TaNbW2CN3 (No. 99) by revTPSS (remark: doubtful: it includes the strain energy of another functional's geometry) => alloy formation enthalpy from the P4mm parent compounds TaNb3CN3 and TaW3CN3 -4.952 meV per atom